Calculated properties

An O atom (bonded to 3 In and 1 Zn; 2.75 Å from the defect) at interstitial H (charge +1; as a hydroxyl; nearest metals Zn at 2.5 Å, Ga at 2.5 Å, In at 2.6 Å, In at 2.8 Å and In at 2.9 Å) in amorphous In-Ga-Zn oxide (In:Ga:Zn = 3:1:2) was studied in HSE06 on r²SCAN geometries (remark: such values missed their lab check; a learned potential made the glass), where its nuclear quadrupole coupling constant C_Q of ¹⁷O equals 3.77 MHz.

The (201) surface of HfSi (space group Pnma) (outer planes as cut: HfSi/Hf/Hf/HfSi at depths of 0.0/0.6/0.7/1.3 Å, axes: 6.9 × 3.8 × 5.2 Å) was studied in rev-vdW-DF2 (remark: not checked against measurements), where its surface energy γ (at mid-range chemical potentials) equals 2.8 J/m2, its surface energy γ (Si-poor limit) equals 2.6 J/m2 and its surface energy γ (Si-rich limit) equals 2.9 J/m2.

the gas-phase reaction [AlCl2(NH2)]2 → 2 AlCl2(NH2) was studied in PBE0-D3(BJ) (remark: not checked against measurements), where its dissociation enthalpy at 298 K equals 285.3 kJ mol⁻¹ and its molar reaction entropy Δ_rS_m at 298 K and 1 bar equals 208 J/(mol K).

aqueous [Hf(C5H7O2)(OH)(H2O)4]²⁺ (pentagonal bipyramidal, singlet, ligand bound by 2 carbonyl O; ligand, in any protonation state: acetylacetonate) was studied in B3LYP-D4/C-PCM with no outer waters, where its shortest bond length from Hf to the ligand's carbonyl O equals 2.115 Å, its longest bond length from Hf to the ligand's carbonyl O equals 2.126 Å, its Hf–OH bond length equals 1.925 Å, its r_min(Hf–O_water) equals 2.260 Å and its d_max(Hf–OH2) equals 2.305 Å.

Within PBE0-D3(BJ)/SMD//B3LYP-D4 with 12 explicit outer waters, the reaction [As(OH)2(H2O)]⁺(aq) ⇌ [As(OH)3](aq) + H⁺(aq) (remark: the same calculation in ωB97M-V/SMD missed its lab check; the method's mean absolute error on like measurements is 2.2 log units; a structure keeps a stray imaginary mode) is found to have a pK_a at 25 °C of -2.8.

Within r²SCAN with semicore states, a Ga atom (bonded to 4 O at 1.78 to 1.88 Å) in amorphous ternary oxide containing indium and gallium in a mole ratio of 3 to 1 (undefected host, quenched structure no. 4) (remark: such values missed their lab check; a learned potential made the glass) is found to have a ⁷¹Ga C_Q of 30.3 MHz.

Al(Me-amd)(CH3) adsorbed on Ru(10-11) (Me-amd: N,N'-dimethylacetamidinate) was studied in RPBE//rev-vdW-DF2 (remark: the same calculation in rev-vdW-DF2 missed its lab check), where its formation energy (reference phases: Al(s), CH4(g), NH3(g), H2(g)) equals 3.83 eV.

Within r²SCAN, a Ga atom (bonded to 5 O; 3.85 Å from the defect) at interstitial H (charge +1; as a hydroxyl; nearest metals Ga at 2.4 Å, Ga at 2.6 Å, Ga at 2.6 Å, Ga at 2.8 Å and Ga at 3.4 Å) in amorphous ternary oxide containing gallium and zinc in a mole ratio of 5 to 1 (remark: such values missed their lab check; a learned potential made the glass; includes a lasting rearrangement of the glass) is found to have a ⁷¹Ga C_Q of 25.9 MHz and an electric field gradient asymmetry parameter of 0.27.

the reaction CH2OH* → CHOH* + H* on Al-terminated θ-CuAl2(001) was studied in RPBE//rev-vdW-DF2 (remark: not checked against measurements), where its ΔEr (each adsorbed species calculated separately) equals 0.13 eV.

Within ωB97M-V/C-PCM//B3LYP-D4, the oxidation of the In–P bond in the InP cluster model InCl2(H2O)-PH2 by Br2 in aqueous solution (3 more waters included explicitly, 1 mol dm⁻³ etchant, oxidation proceeds stepwise) (remark: this method missed its lab check; rough, as its top isn't a saddle; the metal has fewer neighbors than in many solids, so may react far more easily than its film; the metal may hold too few waters; ωB97M-V's barriers on metals are below measured ones) is found to have a largest free energy barrier at 25 °C measured from the reactants or any preceding minimum of 18.5 kJ mol⁻¹ and a common logarithm of the transition-state theory (TST) rate per bond per second in 1 molar etchant at 25 °C of 9.6.

Within r²SCAN, a Ga atom (with a share of the trapped electrons; neighbours O at 1.91, 1.92 and 1.96 Å; nearest metal Ga at 2.57 Å; 1.44 Å from the defect) at an O vacancy (charge 0; the missing O was bonded to 3 Ga; nearest metals Ga at 1.4 Å, Ga at 1.5 Å, Ga at 2.3 Å, Ga at 2.7 Å and Ga at 3.4 Å) in amorphous ternary oxide containing indium and gallium in a mole ratio of 1 to 5 (remark: not checked against measurements; a learned potential made the glass; includes a lasting rearrangement of the glass; with the core hole its sign may differ) is found to have an initial-state ΔBE(Ga 1s) vs. the Ga mean in the defect-free film of 0.46 eV and a Ga 1s BE shift (initial state only, same atom, defective minus pristine) of 0.52 eV.

Within ωB97M-V//ωB97X-D3(BJ), the gas-phase dissociation Ir(CO)(CNMe)⁻ → Ir(CO)⁻ + CNMe (CNMe: methyl isocyanide) (remark: not checked against measurements; unsure, as CCSD(T) disagrees; includes a large, rough spin-orbit shift) is found to have a D(0 K) of 2.43 eV.

Within r²SCAN, Zr on La's site in hexagonal La2O3 (space group P-3m1) (net spin 1 μB at charge 0 and 0 μB at charge -1) (remark: the host also self-traps holes; such energies were too low in their lab check) is found to have a vertical transition energy for radiative hole capture, initial charge state -1 of 3.33 eV.

The band of the antisymmetric Zn-F stretch of F bonded to two Zn (mixed with the antisymmetric Zn-O stretch of O bonded to four Zn; the lower in wavenumber of 2 such; 4 modes per cell) on fluorinated wurtzite ZnO(10-10), with 11.9 F per nm² (cell area 1.3 nm²) was studied in rev-vdW-DF2 (remark: such values missed their lab check in r2SCAN+rVV10; less sure, as it couples to atoms that were held), where its intensity-weighted average harmonic wavenumber equals 327 cm⁻¹.

Ti substituting for Ni at the Σ3 (112)[1-10] symmetric tilt grain boundary in CsCl-type NiAl (2.49 solute atoms per nm²) was studied in r²SCAN + Landauer transport (remark: this method missed its lab check on pure metals' clean boundaries; may not be converged), where its segregation-induced change in GB specific resistance equals 0.4 fΩ m², its RA equals 0.691 fΩ m², its mean electron reflection probability equals 42.0 % and its specific Landauer conductance (per unit area) equals 0.6078 ×10¹⁵ S/m².

cyclo[CH(SiH3)CHCHCHCH] adsorbed on Sc/Si-terminated ScSi(010) (axes c < a < b) was studied in detailed balance with unit sticking on r²SCAN+rVV10//rev-vdW-DF2 (remark: the same calculation in rev-vdW-DF2 missed its lab check on binding energies; the program warned about an electronic state), where its log₁₀ of the desorption rate coefficient in s⁻¹ at 200 °C equals -6.3, its log₁₀ of the desorption rate coefficient in s⁻¹ at 300 °C equals -2.1 and its log₁₀ of the desorption rate coefficient in s⁻¹ at 400 °C equals 0.9.

The Hf(Y) defect in YAG (yttrium aluminum garnet) was studied in r²SCAN with HSE06 band edges (remark: a further charge may be stable; this method missed its lab check), where its highest stable defect charge state equals 1 e and its lowest stable charge state equals 0.00 e.

Within DFT-LDA, polar o-HfO2 with 25% of the cations replaced by Sn (cell and ions relaxed to zero stress, single Hf24Sn8O64 SQS cell) is found to have a direction-averaged clamped-strain static permittivity of 21.1, a low-frequency dielectric constant along [100], the long axis, at constant strain of 18.2, an ε22^S (static) of 22.4 and a static dielectric constant along the polar c axis at fixed strain of 22.6.

Within ωB97M-V//ωB97X-D3(BJ), the gas-phase dissociative electron attachment e⁻ + ZrCpCl2 → ZrCl2 + Cp⁻ (remark: not checked against measurements) is found to have a thermochemical threshold at 0 K of 3.02 eV.

Within transition-state theory on HSE06-D3(BJ)//r²SCAN+rVV10, the reaction [C4H12NSi]* + Ru(chd)(CO)3 → [C4H12NSi]Ru(chd)(CO)2* + CO (Ru(chd)(CO)3 = tricarbonyl(1,3-cyclohexadiene)ruthenium) at a full inhibitor layer of bis(dimethylamino)dimethylsilane (bound by SiMe2(NMe2)2 + H* → SiC4H12N* + C2H7N; 2.1 per nm²), less one molecule per cell, on amorphous SiO2 with 4.1 OH per nm² (1.45 nm² cell, gas at 10 Pa) (remark: not checked against measurements; an unconfirmed saddle; one patch of a glass that a learned potential made; the reference layer relaxed to a lower form; the slab has a lower form; with estimated vibrations) is found to have a log10 of the surface reaction rate constant relative to the adsorbed state, k in s⁻¹, T = 250 °C of -5.5.

A surface Ga atom (bonded to 3 N, and to O of the adsorbate; 0.1 Å below the adsorbate-free surface's top heavy atom) beside reacted acetic acid (split into C2H3O2 (on Ga) and H (on N)) on bare GaN(10-10) (coverage 1.01 per nm²) was studied in r²SCAN on r²SCAN+rVV10 geometries (remark: other products may be lower), where its ground-state q_Bader(Ga) equals 1.70 e and its Q_Bader of Ga (final state, incl. core-hole charge) equals 2.04 e.

Rh on Al's site in α-Al2O3 (space group R-3c) (net spin 2 μB at charge +2 and 1 μB at charge +1) was studied in DD-r²SCAN (remark: such values missed their lab check), where its 0 K emission peak width (FWHM) for capture of a CBM electron by the +2 charge state equals 0.71 eV.

Na on In's site in zinc-blende InP (space group F-43m) (in the growth that favours it most, with chemical potentials relative to the elements of -0.8 eV for Na and -0.5 eV for In) was studied in r²SCAN+rVV10 with HSE06 band edges + a polaron self-interaction correction (remark: not checked against measurements), where its defect formation energy at the valence band maximum (q = -1) equals 3.16 eV and its defect formation energy at mid-gap equals 2.46 eV.

Within RPBE//r²SCAN+rVV10, the reaction Ni* + 2 Cl* + 2 CH3CN(g) → Ni vacancy + NiCl2(CH3CN)2(g) at a top Ni atom (originally bonded to 5 Cl) on NiCl2 (10-14) surface (1.44 nm² surface cell) (remark: not checked against measurements; another spin state is close in energy) is found to have an overall ΔE per removed atom of 0.50 eV.

Within PBE0-D3(BJ)//ωB97X-D3(BJ), the gas-phase dissociative ionization e⁻ + MoEt → Mo⁺ + C2H5 + 2 e⁻ (remark: not checked against measurements) is found to have a thermochemical threshold at 0 K of 9.01 eV.

Within optB88-vdW//rev-vdW-DF2, the reaction CH2NC(CH3)NC* → CHNC(CH3)NC* + H* on Co(0001) (remark: the same calculation in rev-vdW-DF2 missed its lab check) is found to have an activation barrier relative to the adsorbed reactant of 0.42 eV.

a free-standing (001) film of 3 cation layers cut from tetragonal (P42/nmc) HfO2 (indexed on a 3.6 × 3.6 × 5.2 Å cell, bare, held to its symmetry) was studied in PBEsol on r²SCAN+rVV10 geometries (remark: not checked against measurements), where its bulk energy of the parent phase with respect to monoclinic P21/c bulk equals 134.8 meV per cation.

Within BEEF-vdW on rescaled rev-vdW-DF2 geometries, the Ru_Ni defect 4.0 Å beneath the Ni/Si-terminated (111) surface of NiSi (b < a < c setting) (remark: the same calculation in rev-vdW-DF2 missed its lab check on pure metals) is found to have a substitution energy ΔE_sub (Ru source: solid Ru, Ni sink: bulk ferromagnetic Ni) of 0.02 eV.

gaseous Co(OSi(OH)3)(CO)2 was studied in PW6B95-D3(BJ)//ωB97X-D3(BJ), where its singlet–triplet gap (ES − ET) equals 32.4 kJ mol⁻¹.

The etch step (*Si)SiH2(OH) + H(g) → *Si• + SiH3(OH)(g) (H• breaking the last Si-Si back bond) on Si(111), with one H on each top Si atom (1.15 nm² cell) was studied in rev-vdW-DF2//r²SCAN+rVV10 (remark: not checked against measurements), where its relative energy of the separated products (separated reactants = 0) equals -0.99 eV.

the gas-phase reaction Al(MeCp)(CH3)2 → Al(CH3)2 + MeCp was studied in ωB97M(2)//PBE0-D3(BJ) (remark: not checked against measurements), where its reaction enthalpy at 298 K equals 335.4 kJ mol⁻¹.

Within LAK, LiCaGe2 (space group Pnma) (r2SCAN structure, axes b < a < c) is found to have a specific Sharvin conductance, (111) plane of 0.318 ×10¹⁵ S/m².